At the HSE06 ΔSCF level, a C atom (bonded to 1 N at 1.43 Å and 3 C at 1.64 to 1.69 Å; bonded to the added N; 0.9 Å into the 4H-SiC from the interface at the Si face (0001) of 4H-SiC) at a regular C-C bond with added NH (charge 0; 0.1 Å into the 4H-SiC from the interface at the Si face (0001) of 4H-SiC) in a stack of 4H-SiC with SiO2 films on its polar faces (model 4) (remark: atoms' shifts narrowly missed their lab check; one small model of the interface; a bond of the stack has broken; the named bond stays whole, and another breaks) shows a C 1s binding energy shift with respect to the average in the interior of defect-free 4H-SiC of 3.65 eV.

At the r2SCAN+rVV10 level, the reaction W-O + NH3 → W-NH2 + H-O of one molecule with one W-O bond in glassy WO3 (3 typical bonds, averaged) (remark: this method missed its lab check on reaction energies; a learned potential made the glass; its cells are open ones, with large voids; the search is unsure in glasses with a metal; at some sites the attacked bond doesn't fully break) shows a reaction energy relative to the gas-phase molecule and the pristine glass (negative = exothermic) of -0.11 eV.

At the LAK with a full core hole on r2SCAN geometries level, an O atom (neighbours Ga at 1.80 Å (which has 4 O), Ga at 1.85 Å (5 O), Ga at 1.88 Å (5 O)) in gallium zinc oxide (amorphous, 5 Ga per 1 Zn) (no defects, quench #4, broadening = 1 eV, energy calibrated to expt. ZnO peak) (remark: not checked against measurements; a learned potential made the glass) shows an O K-edge σ_abs at peak 1 of 3 of 0.79 Mb, an O K-edge absorption cross section at the 2nd of 3 peaks of 0.94 Mb and an absolute height of the 3rd of 3 oxygen K-edge absorption peaks of 0.76 Mb.

According to HSE, polar orthorhombic (Pca21) ZrO2 with S on 1.56% of the anion sites (stress-free, Zr32O63S cell, single domain, axis 1 the long one and 3 along the polarization as counted from fluorite) (remark: not checked against measurements) has an elastic tensor component C11 of 346 GPa, an elastic tensor component C22 of 386 GPa, an elastic tensor component C33 of 374 GPa, an elastic tensor component C23 of 125 GPa, an elastic tensor component C13 of 95 GPa and an elastic tensor component C12 of 134 GPa.

At the PBEsol on r2SCAN geometries level, Li migration by the vacancy mechanism in Nb4N3 (I4/mmm) (on Nb's site, paired with a vacancy of Nb) (remark: not checked against measurements; activation energies built on it missed their lab check) shows an activation energy for migration within the (001) plane of 3.44 eV, an upper bound on the migration barrier for three-dimensional diffusion of 4.27 eV and an energy of the highest solute–vacancy exchange transition state above the lowest-energy solute–vacancy pair of 1.59 eV.

According to LC-ωPBE-D3(BJ)/SMD//B3LYP-D4, the Si–Si bond-breaking reaction between HF and the silicon model molecule SiH3-SiH3 in H2O solution (4 extra explicit H2O, [etchant] = 1 M, associative pathway) (remark: this method missed its lab check; the change with temperature is unreliable; a structure keeps a stray imaginary mode) has a log10 of the reaction rate per bond in 1/s from the Eyring equation at 80 °C with 1 M etchant of -5.0.

At the B3LYP-D4/C-PCM level, the fifth intermediate in the aqueous cleavage of the Si-N bond of Si(NHSiH3)(NH2)2-NHSiH3 (a cluster model of silicon nitride) by H2F3⁻ (3 further explicit waters, etchant at 1 mol/L, associative path; at this point: adduct) shows a Si(central)–N(leaving) bond length of 1.999 Å.

According to PBEsol on r2SCAN geometries, dissolved Ca in Mo3Al (Pm-3n) (rich limits set by the pure elements or spontaneous vacancies, ignoring other compounds) (remark: the same calculation in r2SCAN missed its lab check; this route is in doubt) has an activation energy for Mo-vacancy-mediated diffusion at equilibrium under Mo-rich conditions, referenced to the most stable site of 6.07 eV and an equilibrium activation energy Q for diffusion via Mo vacancies in the Al-rich limit, measured from its lowest-energy site of 5.75 eV.

At the PBEsol ΔSCF on r2SCAN+rVV10 geometries level, an N atom (in C5H15N2Sn; bonded to 2 C and Sn) of the adsorbed product of the step O-H* + SnMe(NMe2)3 → O-SnMe(NMe2)2* + HNMe2 on hydroxylated wurtzite ZnO(0001) surface with 5.6 OH per nm² in bridge sites (adsorbed at a surface density of 0.92 × 10¹⁴ per cm²) (remark: not checked against measurements; the slab has an unscreened polarization field; the product may have lower forms) shows a core-level N 1s binding-energy shift (relative to N bonded to 2 C and Sn in gaseous SnMe(NMe2)3) of -2.34 eV.

At the HSE06 on r2SCAN geometries level, Be on In's site at the P core of the perfect 60° dislocation in InP (F-43m) (Burgers vector 1/2⟨110⟩, line along ⟨110⟩, glide plane (111), core structure: glide set, with a 5/7 ring and a single period, one defect per 16.7 Å of line) (remark: the same calculation in r2SCAN missed its lab check in Si; includes the potential of a charged line, which depends on the cell) shows a dislocation binding energy for a Fermi level 0.81 eV above the valence band maximum, positive if attractive of 0.77 eV and a dislocation binding energy for a Fermi level 1.2 eV above the valence band maximum, positive if attractive of 0.24 eV.

At the RPBE//rev-vdW-DF2 level, the reaction CHC(C)O* → CCO* + CH* on Ir(100) shows an intrinsic activation energy of the surface step, from the adsorbed reactant of 0.79 eV.

At the harmonic transition-state theory on rev-vdW-DF2 level, the reaction HfCpCl3* → Hf(cyclo[CCHCHCHCH])Cl3* + H* on Hf/N-terminated HfN(100) (remark: this method missed its lab check on barriers) shows a log10 of the forward rate constant in s⁻¹ at 200 °C of 3.4, a log10 of the forward rate constant in s⁻¹ at 300 °C of 5.0, a log10 of the forward rate constant in s⁻¹ at 400 °C of 6.2, a common logarithm of the rate constant of the back reaction in s⁻¹ per site, at 300 °C and unit coverages of -2.6 and a log10 of the fraction of gas-phase collisions with the surface that lead to reaction at 300 °C of 0.0.

According to HSE, a C-on-O substitution adjacent to the Li interstitial in alpha-quartz SiO2 (P3221, no. 154) (net spin moment: 1 μB for charge 0, 0 μB for charge -1) (remark: such values missed their lab check) has a photoluminescence linewidth at 0 K for recombination of a conduction-band electron with the defect in charge state 0 of 0.67 eV and a full width at half maximum of the emission band at 0 K for hole capture at charge -1 of 0.67 eV.

According to r2SCAN ΔSCF on r2SCAN+rVV10 geometries, a surface Zr atom (bonded to 6 O; 1.8 Å below the adsorbate-free surface's top heavy atom) beside reacted Hf(NEt2)4 (turned into C16H41HfN4 (with H from the slab, on O)) on hydroxylated monoclinic ZrO2(-111) surface (4.5 bridging OH/nm²) (adsorbed at a surface density of 0.56 × 10¹⁴ per cm²) (remark: its lab check passed, but had no case like this; other products may be lower; less sure for a transition metal in a compound) has a Zr 3d5/2 relative binding energy (substrate line set to zero) of 0.06 eV, an initial-state contribution to the substrate-referenced zirconium 3d5/2 binding-energy shift of 0.03 eV and a screening component of the substrate-referenced zirconium 3d5/2 binding-energy shift of 0.03 eV.

At the DD-r2SCAN level, the Ru interstitial in 4H-SiC (P63mc, no. 186) (M_tot = 1 μ_B at q = +1, M_tot = 0 μ_B at q = 0, metastable state at q = +1) (remark: one charge is never the lowest (negative U); from an extrapolated curve; such barriers missed their lab check, and real ones can be far lower) shows a classical hole-capture energy barrier from the crossing of the configuration-coordinate curves, initial charge 0 of 1.62 eV.

At the PBEsol on HSE06 geometries level, a Ca-on-Hf substitution adjacent to a W-on-Hf substitution in m-HfO2 (charge +1, spin 1/2, about C1 symmetry, nucleus: Ca with 7 O at 2.22 to 2.43 Å, part of the defect, 2.27 Å from the atom with the most spin) (remark: this charge is never the stable one; the isotropic part lacks core polarization) shows an A_iso(⁴³Ca) of 0.42 MHz and an anisotropic ⁴³Ca hyperfine constant b (A∥ = a + 2b) of -0.50 MHz.